First-principles data

scalar-relativistic PBE0 predicts that a free pair of neutral hydrogen and ruthenium atoms (most stable electronic state found, E = 0 for the dissociated atoms) (remark: not checked against measurements) has a pair potential V(r) at r = 1.2 Å of -0.619 eV and a pair potential V(r) at r = 1.3 Å of -1.708 eV.

scalar-relativistic LDA gives a free pair of neutral hydrogen and neon atoms (most stable electronic state found, E = 0 for the dissociated atoms) (remark: not checked against measurements) a pair potential V(r) at r = 0.6 Å of 13.62 eV, a pair potential V(r) at r = 0.7 Å of 8.267 eV, a pair potential V(r) at r = 0.8 Å of 5.543 eV, a pair potential V(r) at r = 0.9 Å of 3.965 eV, a pair potential V(r) at r = 1 Å of 2.905 eV and a pair potential V(r) at r = 1.1 Å of 2.127 eV.

scalar-relativistic Hartree-Fock predicts that a homonuclear pair of neutral indium atoms in isolation (most stable electronic state found, E = 0 for the dissociated atoms) (remark: not checked against measurements) has a pair potential V(r) at r = 0.8 Å of 682.4 eV, a pair potential V(r) at r = 0.9 Å of 431.6 eV, a pair potential V(r) at r = 1 Å of 282.1 eV, a pair potential V(r) at r = 1.1 Å of 187.0 eV, a pair potential V(r) at r = 1.2 Å of 120.9 eV and a pair potential V(r) at r = 1.3 Å of 78.33 eV.

scalar-relativistic r²SCAN gives a free pair of neutral rhodium and lead atoms (most stable electronic state found, E = 0 for the dissociated atoms) (remark: not checked against measurements) a pair potential V(r) at r = 0.4 Å of 8235.5 eV, a pair potential V(r) at r = 0.45 Å of 5751.8 eV, a pair potential V(r) at r = 0.5 Å of 4144.1 eV, a pair potential V(r) at r = 0.6 Å of 2307.8 eV, a pair potential V(r) at r = 0.7 Å of 1335.9 eV and a pair potential V(r) at r = 0.8 Å of 790.1 eV.

scalar-relativistic CCSD(T) predicts that an isolated pair of neutral Co and W atoms (lowest electronic state found, relative to the separate atoms) (remark: not checked against measurements; lacks spin-orbit coupling, which matters here) has a pair potential V(r) at r = 1.6 Å of 2.486 eV and a pair potential V(r) at r = 1.8 Å of -0.537 eV.

scalar-relativistic MP2 predicts that a free pair of neutral gallium and germanium atoms (most stable electronic state found, E = 0 for the dissociated atoms) (remark: not checked against measurements) has a pair potential V(r) at r = 1.3 Å of 24.69 eV, a pair potential V(r) at r = 1.4 Å of 15.54 eV, a pair potential V(r) at r = 1.5 Å of 9.302 eV, a pair potential V(r) at r = 1.6 Å of 5.273 eV, a pair potential V(r) at r = 1.8 Å of 0.896 eV and a pair potential V(r) at r = 2 Å of -1.160 eV.

scalar-relativistic LDA gives an isolated pair of neutral Xe and Tl atoms (lowest electronic state found, relative to the separate atoms) (remark: not checked against measurements; lacks spin-orbit coupling, which matters here) a pair potential V(r) at r = 2 Å of 8.574 eV, a pair potential V(r) at r = 2.2 Å of 4.189 eV, a pair potential V(r) at r = 2.4 Å of 1.939 eV, a pair potential V(r) at r = 2.6 Å of 0.788 eV, a pair potential V(r) at r = 2.8 Å of 0.218 eV and a pair potential V(r) at r = 3 Å of -0.044 eV.

scalar-relativistic CCSD(T) predicts that an isolated pair of neutral Fe and Br atoms (lowest electronic state found, relative to the separate atoms) (remark: not checked against measurements) has a pair potential V(r) at r = 0.9 Å of 174.9 eV, a pair potential V(r) at r = 1 Å of 106.8 eV, a pair potential V(r) at r = 1.1 Å of 67.04 eV, a pair potential V(r) at r = 1.2 Å of 41.90 eV, a pair potential V(r) at r = 1.3 Å of 25.91 eV and a pair potential V(r) at r = 1.4 Å of 15.57 eV.

scalar-relativistic Hartree-Fock predicts that an isolated pair of neutral Ne and Kr atoms (lowest electronic state found, relative to the separate atoms) (remark: the same calculation in r2SCAN missed its lab check on noble gases' repulsion below 80 eV) has a pair potential V(r) at r = 0.45 Å of 1012.9 eV, a pair potential V(r) at r = 0.5 Å of 759.1 eV, a pair potential V(r) at r = 0.6 Å of 448.9 eV, a pair potential V(r) at r = 0.7 Å of 266.6 eV, a pair potential V(r) at r = 0.8 Å of 160.2 eV and a pair potential V(r) at r = 0.9 Å of 100.0 eV.

scalar-relativistic r²SCAN predicts that a homonuclear pair of neutral osmium atoms in isolation (most stable electronic state found, E = 0 for the dissociated atoms) (remark: not checked against measurements) has a pair potential V(r) at r = 1 Å of 291.0 eV.

scalar-relativistic PBE0 predicts that a free pair of neutral neon and yttrium atoms (most stable electronic state found, E = 0 for the dissociated atoms) (remark: not checked against measurements) has a pair potential V(r) at r = 1.8 Å of 2.625 eV, a pair potential V(r) at r = 2 Å of 1.243 eV, a pair potential V(r) at r = 2.2 Å of 0.660 eV, a pair potential V(r) at r = 2.4 Å of 0.372 eV, a pair potential V(r) at r = 2.6 Å of 0.231 eV and a pair potential V(r) at r = 2.8 Å of 0.148 eV.

scalar-relativistic MP2 gives a free pair of neutral helium and chromium atoms (most stable electronic state found, E = 0 for the dissociated atoms) (remark: not checked against measurements) a pair potential V(r) at r = 0.7 Å of 47.47 eV, a pair potential V(r) at r = 0.8 Å of 30.57 eV, a pair potential V(r) at r = 0.9 Å of 19.80 eV, a pair potential V(r) at r = 1 Å of 12.84 eV, a pair potential V(r) at r = 1.1 Å of 8.373 eV and a pair potential V(r) at r = 1.2 Å of 5.543 eV.

scalar-relativistic LDA gives an isolated pair of neutral Ge and Os atoms (lowest electronic state found, relative to the separate atoms) (remark: not checked against measurements; lacks spin-orbit coupling, which matters here) a pair potential V(r) at r = 1.6 Å of 5.731 eV, a pair potential V(r) at r = 1.8 Å of -2.184 eV and a pair potential V(r) at r = 2 Å of -5.068 eV.

scalar-relativistic PBE0 predicts that a free pair of neutral fluorine and thallium atoms (most stable electronic state found, E = 0 for the dissociated atoms) (remark: not checked against measurements; lacks spin-orbit coupling, which matters here) has a pair potential V(r) at r = 0.9 Å of 136.5 eV, a pair potential V(r) at r = 1 Å of 85.70 eV, a pair potential V(r) at r = 1.1 Å of 53.15 eV, a pair potential V(r) at r = 1.2 Å of 31.54 eV, a pair potential V(r) at r = 1.3 Å of 17.39 eV and a pair potential V(r) at r = 1.4 Å of 8.402 eV.

scalar-relativistic Hartree-Fock predicts that a free pair of neutral manganese and thallium atoms (most stable electronic state found, E = 0 for the dissociated atoms) (remark: not checked against measurements) has a pair potential V(r) at r = 0.3 Å of 11119.8 eV, a pair potential V(r) at r = 0.35 Å of 7356.7 eV, a pair potential V(r) at r = 0.4 Å of 5009.3 eV, a pair potential V(r) at r = 0.45 Å of 3536.5 eV, a pair potential V(r) at r = 0.5 Å of 2566.6 eV and a pair potential V(r) at r = 0.6 Å of 1399.0 eV.

scalar-relativistic PBE0 gives a free pair of neutral manganese and antimony atoms (most stable electronic state found, E = 0 for the dissociated atoms) (remark: not checked against measurements) a pair potential V(r) at r = 2.2 Å of -0.476 eV and a pair potential V(r) at r = 2.4 Å of -0.983 eV.

scalar-relativistic LDA predicts that a free pair of neutral arsenic and xenon atoms (most stable electronic state found, E = 0 for the dissociated atoms) (remark: not checked against measurements) has a pair potential V(r) at r = 3.5 Å of -0.070 eV and a pair potential V(r) at r = 3.75 Å of -0.075 eV.

scalar-relativistic MP2 predicts that a free pair of neutral xenon and barium atoms (most stable electronic state found, E = 0 for the dissociated atoms) (remark: not checked against measurements) has a pair potential V(r) at r = 2.6 Å of 2.551 eV, a pair potential V(r) at r = 2.8 Å of 1.403 eV, a pair potential V(r) at r = 3 Å of 0.795 eV, a pair potential V(r) at r = 3.25 Å of 0.420 eV, a pair potential V(r) at r = 3.5 Å of 0.242 eV and a pair potential V(r) at r = 3.75 Å of 0.146 eV.

scalar-relativistic LDA predicts that a free pair of neutral helium and iron atoms (most stable electronic state found, E = 0 for the dissociated atoms) (remark: not checked against measurements) has a pair potential V(r) at r = 0.05 Å of 10373.9 eV, a pair potential V(r) at r = 0.07 Å of 6551.9 eV, a pair potential V(r) at r = 0.1 Å of 3868.6 eV, a pair potential V(r) at r = 0.125 Å of 2723.9 eV, a pair potential V(r) at r = 0.15 Å of 2015.0 eV and a pair potential V(r) at r = 0.2 Å of 1196.7 eV.

scalar-relativistic MP2 predicts that a free pair of neutral silicon and cadmium atoms (most stable electronic state found, E = 0 for the dissociated atoms) (remark: not checked against measurements) has a pair potential V(r) at r = 0.2 Å of 11879.1 eV, a pair potential V(r) at r = 0.25 Å of 7305.0 eV, a pair potential V(r) at r = 0.3 Å of 4846.6 eV, a pair potential V(r) at r = 0.35 Å of 3376.3 eV, a pair potential V(r) at r = 0.4 Å of 2378.7 eV and a pair potential V(r) at r = 0.45 Å of 1705.0 eV.

scalar-relativistic r²SCAN gives a free pair of neutral selenium and bromine atoms (most stable electronic state found, E = 0 for the dissociated atoms) (remark: not checked against measurements) a pair potential V(r) at r = 0.7 Å of 597.3 eV, a pair potential V(r) at r = 0.8 Å of 353.0 eV, a pair potential V(r) at r = 0.9 Å of 221.1 eV, a pair potential V(r) at r = 1 Å of 143.7 eV, a pair potential V(r) at r = 1.1 Å of 94.69 eV and a pair potential V(r) at r = 1.2 Å of 62.10 eV.

scalar-relativistic CCSD(T) gives a free pair of neutral molybdenum and antimony atoms (most stable electronic state found, E = 0 for the dissociated atoms) (remark: not checked against measurements) a pair potential V(r) at r = 1.4 Å of 50.27 eV, a pair potential V(r) at r = 1.5 Å of 33.51 eV, a pair potential V(r) at r = 1.8 Å of 7.812 eV, a pair potential V(r) at r = 2 Å of 1.513 eV, a pair potential V(r) at r = 2.2 Å of -0.985 eV and a pair potential V(r) at r = 2.4 Å of -1.749 eV.

scalar-relativistic MP2 gives a free pair of neutral copper and tantalum atoms (most stable electronic state found, E = 0 for the dissociated atoms) (remark: not checked against measurements; lacks spin-orbit coupling, which matters here; less sure, as one determinant describes the pair poorly) a pair potential V(r) at r = 1 Å of 141.6 eV, a pair potential V(r) at r = 1.1 Å of 85.85 eV, a pair potential V(r) at r = 1.2 Å of 52.09 eV, a pair potential V(r) at r = 1.3 Å of 31.45 eV and a pair potential V(r) at r = 1.4 Å of 18.94 eV.

scalar-relativistic PBE0 predicts that an isolated pair of neutral Nb and Cs atoms (lowest electronic state found, relative to the separate atoms) (remark: not checked against measurements) has a pair potential V(r) at r = 1.4 Å of 59.36 eV, a pair potential V(r) at r = 1.5 Å of 39.99 eV, a pair potential V(r) at r = 1.6 Å of 26.90 eV, a pair potential V(r) at r = 1.8 Å of 11.91 eV, a pair potential V(r) at r = 2 Å of 4.966 eV and a pair potential V(r) at r = 2.2 Å of 1.915 eV.